Calculations on tungsten at the vanadium position ($\mathrm{W_{V}}$) in AlB2-type vanadium diboride (P6/mmm, no. 191) (25% W doping) with LAK yield a density of states within about 0.4 eV of the Fermi level of 0.394 states/eV per atom.

With MACE-MPA-0 (machine-learned potential), we obtain for tetragonal In$_2$SbTe (P4/mmm, no. 123) a shear modulus (Hill average) of 20.91 GPa, a Young's modulus (Hill average) of 54.66 GPa, an elastic constant C11 of 69.51 GPa, an elastic constant C12 of 46.29 GPa, an elastic constant C13 of 23.09 GPa and an elastic constant C33 of 101.9 GPa.

Calculations on the (10-11) surface of SrBi2O6 (P63/mcm) (6.6 Å film) with DFT (PBEsol) yield a mean distance to the nearest neighbour of 2.085 Å, a distance between the film's outermost nuclei of 6.176 Å and a shortest distance between two atoms of 1.950 Å.

Calculations on monoclinic Pd$_3$NiSi$_4$ (Pm, no. 6) with optB88-vdW yield a density of states within about 0.4 eV of the Fermi level of 0.295 states/eV per atom.

Calculations on Mo substituting for Nb (site 2 of 4) in TaNb7As3P5 (C2) (1 in 14) with r2SCAN meta-GGA yield a computed gap between filled and empty levels of 0.000 eV.

With MACE-MPA-0 (machine-learned potential), we obtain for lithium at the gallium position (LiGa) in orthorhombic Hf$_5$Ga (Cmmm, no. 65) (1/6 substitution) a substitution energy of 2.01 eV.

Calculations on a (010)-oriented orthorhombic tin sesquiselenide surface (Pnma, no. 62) (d$_{slab}$ = 6.0 Å) with HSE03 (remark: doubtful: the cells may differ in a second way, such as a distortion that only some of them made, so their differences needn't come from the stated change) yield an ionization energy of 6.10 eV.

Calculations on a (100)-oriented tetragonal CeRh$_2$Ge$_2$ surface (I4/mmm, no. 139) (d$_{slab}$ = 4.1 Å) with DFT (PBEsol) yield a computed band gap of 0.00 eV.

Calculations on a two-dimensional crystal of trigonal InGaSSe (P3m1, no. 156) (1-layer) with r2SCAN+D3(BJ)-ATM yield a computed smallest direct gap of 1.794 eV.

Calculations on the (100) surface of In2Al3Sb5 (Imm2) (8.9 Å film) with sX-LDA (remark: doubtful: it includes the strain energy of another functional's geometry) yield a surface energy of 0.62 J/m2.

With PET-OMat-S (machine-learned potential), we obtain for scandium at the titanium position (ScTi) (10-fold site) in orthorhombic Ti$_3$Co$_5$ (Cmmm, no. 65) (1/12 substitution) a substitution energy of 0.51 eV.

With r2SCAN meta-GGA, we obtain for tetragonal Mg$_4$Sc$_5$Ni (P4/mmm, no. 123) a volume of 21.9 Å³/atom.

Calculations on a (010)-oriented monoclinic Sc$_2$CoSiGe surface (C2/m, no. 12) (d$_{slab}$ = 5.9 Å) with r2SCAN meta-GGA yield a density of states within about 0.2 eV of the Fermi level of 0.811 states/eV per atom.

Calculations on bismuth at the titanium position (BiTi) (next to 6 N) in rhombohedral Ti$_5$Al$_2$CN$_2$ (R-3m, no. 166) (1/20 substitution) with vdW-DF2 (remark: doubtful: it includes the strain energy of another functional's geometry) yield a substitution energy of 9.32 eV.

With EAM (force field), we obtain for Ti3Mo2Pt (P4/mmm) a shear modulus (Hill average) of 68.24 GPa, a Young's modulus (Hill average) of 181.0 GPa, an elastic constant C11 of 233.8 GPa, an elastic constant C12 of 142.3 GPa, an elastic constant C13 of 146.7 GPa and an elastic constant C33 of 224.8 GPa.

Calculations on monoclinic ZnAuAg$_3$ (Cm, no. 8) with HSE12s (remark: doubtful: the k-mesh, or the interpolation on it, may be too coarse) yield a density of states within about 0.4 eV of the Fermi level of 0.242 states/eV per atom.